First-principles data

Calculations on a Si-on-Ge substitution in BaHgGeSe$_4$ (No. 40) (1 in 4) with PBE yield an a of 11.52 Å, a cell parameter along the b axis of 11.23 Å, a lattice constant c of 6.786 Å, a mean dopant–neighbour distance over the 4 closest atoms of 2.310 Å and a volumetric strain based on volume per atom of -0.581 %.
Calculations on fcc Mg with r2SCAN yield a density of states within about 0.2 eV of the Fermi energy of 0.444 states/eV per atom and an average band velocity magnitude at E$_F$ of 11.16 10⁵ m/s.
With PBEsol, we obtain for a neutral missing C atom in Hf$_2$CO (No. 166) (28-atom cell) a mean radial displacement of the defect's first coordination shell (positive outward) of 0.000 Å and a maximum host-atom displacement of 0.126 Å.
With PBE, we obtain for a C-on-N substitution in wurtzite InN (1 in 18) a substitution energy of 2.87 eV.
Calculations on Pb$_2$SeTe(11$\bar{2}$0) (No. 166) (4.5 Å film) with PET-MAD-S 1.6 (machine-learned potential) yield a surface energy per unit area of 0.22 J m-2.
Calculations on LuNbO$_4$(1 1 0) (No. 141) (5.0 Å film) with r2SCAN (remark: doubtful: it includes the strain energy of another functional's geometry) yield a surface energy per unit area of 0.94 J m-2.
With optB88-vdW, we obtain for the (100) surface of NiCu5 (C2/m) (4.1 Å film) a work function φ of 5.13 eV.
With r2SCAN, we obtain for Al$_5$In$_3$P$_3$As$_2$Sb$_3$ (No. 6) an average volume per atom of 26.1 Å³ per atom.